First-principles data

crystal  system  functional  remark  CBM depth below vacuum [eV]
Ga6Te4SeS  neutral S-on-Te antisite (site 4 of 4) in a sheet, 60-atom cell  r²SCAN  doubtful  3.68